Simulation summary

Pd(001) on Bi2O3(−101) (bismite structure) by r²SCAN+rVV10 (remark: this method failed a lab check: a work of adhesion's change between two substrates) -> separation work 1.21 J/m^2, metal–substrate work of adhesion W_a (not exceeding 2σ_metal) 1.21 J/m^2, wetting angle 115 degrees
M-LiTa3O8(110) on a pyrochlore calcium pyroniobate (110) substrate by r²SCAN+rVV10 -> ideal work of separation (W_sep) 1.19 J/m^2, shortest nearest-neighbor distance across the interface 1.91 Å, interface dipole 1.87 eV
C49-TiSi2(021)/Si(110) interface with Sb substituted for Si, 1.19 x 10^14 cm^-2 by HSE06 (remark: an idealized interface; the same calculation in r2SCAN failed its lab check) -> change in n-type Schottky barrier height (doped − undoped) -0.15 eV
HgxCd1−xS (x = 0.1875)/CdxMg1−xSe (x = 0.1875), (001) orientation, at the in-plane lattice constant of InP by HSE06 with spin–orbit coupling -> electron barrier from Hg0.1875Cd0.8125S into Cd0.1875Mg0.8125Se 1.138 eV, hole barrier from Hg0.1875Cd0.8125S into Cd0.1875Mg0.8125Se 0.147 eV, theoretical band gap of Hg0.1875Cd0.8125S 1.727 eV, theoretical band gap of Cd0.1875Mg0.8125Se 3.011 eV
tetragonal Ti3Ge(100) on an orthorhombic magnesium silicon nitride (010) substrate by r²SCAN+rVV10 -> shortest nearest-neighbor distance across the interface 1.88 Å, interface dipole 0.62 eV
film of crystalline HfTaN2 on a-Al2O3 by r2SCAN (remark: a learned potential made the glass; this method failed its lab check) -> effective work function (EWF) 4.569 eV
CdPSe3 on HfNI by r²SCAN+rVV10 with HSE06 band edges -> electron barrier from HfNI into CdPSe3 -0.005 eV
indium replacing germanium at the interface between TiGe2(010) and Ge(001), 1.24 x 10^14 cm^-2 by HSE06 (remark: the contact is strongly strained; an idealized interface; the same calculation in r2SCAN failed its lab check) -> interface segregation energy E_seg with respect to bulk Ge -0.96 eV, segregation energy from bulk TiGe2 -0.53 eV, ΔE for impurity transfer (bulk Ge → bulk TiGe2) -0.43 eV
cubic silicon(110) deposited on tetragonal copper gallium diselenide (110) by HSE06 -> hole barrier from Si into CuGaSe2 0.24 eV
R-3m RbSmSe2(10-14) on Pnma BaCu2Se2(001) by r²SCAN+rVV10 with HSE06 band edges (remark: 4f levels left out) -> hole barrier from RbSmSe2 into BaCu2Se2 -1.05 eV, electron barrier from BaCu2Se2 into RbSmSe2 -0.23 eV
monoclinic Nb2Se3(10-1) on a sillenite bismuth silicon oxide (100) substrate by r²SCAN+rVV10 -> shortest nearest-neighbor distance across the interface 2.09 Å, interface dipole 0.85 eV
V3Ir/InAlAs2(110) contact by r²SCAN with HSE06 band edges (remark: this method failed its lab check) -> φ_Bn 0.52 eV, φ_Bp 0.84 eV
orthorhombic germanium monosulfide (100) on a rhombohedral KLaO2(0001) substrate by r²SCAN+rVV10 -> ideal work of separation (W_sep) 0.26 J/m^2, shortest nearest-neighbor distance across the interface 3.26 Å, interface dipole 1.75 eV
film of Ta3Pt on a-ZrO2 by r2SCAN (remark: a learned potential made the glass) -> metal work function after separation from the dielectric 4.091 eV, rigid work of separation 3.898 J/m^2
cubic potassium hexachlorostannate (110) on a cubic sodium chloride (110) substrate by r²SCAN+rVV10 -> ideal work of separation (W_sep) 0.17 J/m^2, shortest nearest-neighbor distance across the interface 2.70 Å, interface dipole 0.56 eV
O interstitial at the ScSi(010)/Si(001) interface, 1.69 x 10^14 cm^-2 by HSE06 (remark: the Fermi level reaches a band edge; an idealized interface; the same calculation in r2SCAN failed its lab check) -> barrier height for electrons (Φ_B,n) 0.04 eV, valence-band Schottky barrier 1.11 eV
SiO2(amorphous)/HfO2(largely crystalline) with a layer of 50% Lu–50% Nb mixed oxide by r2SCAN (remark: a learned potential made the glass) -> threshold voltage shift ΔV_th 0.104 V, thickness increase 2.898 Å, energy relative to the crystalline oxide, normalised per cation 0.075 eV
bismuth replacing silicon at the interface between NiSi(100) and Si(111), 1.3 x 10^14 cm^-2 by HSE06 (remark: an idealized interface; the same calculation in r2SCAN failed its lab check) -> change in n-type Schottky barrier height (doped − undoped) -0.02 eV
C15 PrMg2(110) on a β′-TaRu(101) substrate by r²SCAN+rVV10 -> ideal work of separation (W_sep) 2.83 J/m^2, shortest nearest-neighbor distance across the interface 2.80 Å, Φ(PrMg2) − Φ(TaRu) -1.50 eV
film of Hf3Sb on a-ZrO2 by r2SCAN (remark: a learned potential made the glass) -> metal work function after separation from the dielectric 3.514 eV, rigid work of separation 2.824 J/m^2
orthorhombic BaPd(010) on a rhombohedral RbLaSe2(10-14) substrate by r²SCAN+rVV10 -> shortest nearest-neighbor distance across the interface 3.14 Å, interface dipole -0.32 eV
monoclinic hafnium oxide (10-1) on a cubic nickel monoaluminide (110) substrate by r²SCAN+rVV10 (remark: an idealized interface; this method failed its lab check) -> reciprocal of the relaxed-ion interface capacitance per unit area 0.6 m²/F, added EOT (electronic + ionic response) 0.2 Å
a-Be0.9Lu0.1O0.64N0.27/gallium nitride by r²SCAN with hybrid band edges (remark: a learned potential made the glass; this method failed a lab check: barrier for electrons) -> conduction band offset (barrier for electrons) 2.128 eV
tetragonal BaNb4O6(001)/cubic gallium antimonide (110) contact by r²SCAN+rVV10 with HSE06 band edges (remark: this method failed a lab check: a barrier's change between two metals on one substrate) -> φ_Bn 0.03 eV, φ_Bp 0.59 eV
vertical bismuth oxybromide/In2Se3-oct heterostructure of monolayers by r²SCAN+rVV10 with HSE06 band edges (remark: this method failed a lab check: barrier for holes) -> hole barrier from In2Se3-oct into BiOBr 1.043 eV
hexagonal barium nickelate (11-20) deposited on cubic cadmium telluride (110) by r²SCAN+rVV10 with HSE06 band edges -> hole barrier from BaNiO3 into CdTe -1.35 eV, electron barrier from CdTe into BaNiO3 0.55 eV
tetragonal Mn2Au(001) on a rhombohedral SrNiF6(11-20) substrate by r²SCAN+rVV10 -> shortest nearest-neighbor distance across the interface 1.82 Å, interface dipole -3.77 eV
rhombohedral SnSb2Te4(0001) on a cubic potassium oxide (111) substrate by r²SCAN+rVV10 -> ideal work of separation (W_sep) 0.47 J/m^2, shortest nearest-neighbor distance across the interface 3.71 Å, interface dipole 2.65 eV
Ru2Si on 6H-SiC(0001) by r²SCAN with HSE06 band edges (remark: this method failed its lab check) -> φ_Bn 0.99 eV, φ_Bp 1.92 eV
Cu(111) on PtSi(111) (MnP structure) by r²SCAN+rVV10 -> separation work 2.79 J/m^2, metal–substrate work of adhesion W_a (not exceeding 2σ_metal) 2.79 J/m^2, wetting angle 60 degrees, interfacial spacing d 1.84 Å
a-Er0.5Ga0.5O0.91N0.39/4H-SiC by r²SCAN with hybrid band edges (remark: a learned potential made the glass; 4f levels left out) -> valence band offset (barrier for holes) 1.129 eV
cubic aluminum phosphide (110) on a cubic silicon(110) substrate, fit 2 by r²SCAN+rVV10 -> ideal work of adhesion 2.04 J/m^2, distance between the closest film and substrate atoms 2.30 Å, interface dipole -0.35 eV